Calculated properties

* amorphous InGaZnO<sub>4</sub> quenched at 270 K/ps, Zn atom (bonded to 4 O at 1.87 to 2.10 Å), quenched structure 3, no defects: LAK on r²SCAN geometries (remark: such values missed their lab check; a learned potential made the glass) quadrupole coupling C_Q of ⁶⁷Zn 22.9 MHz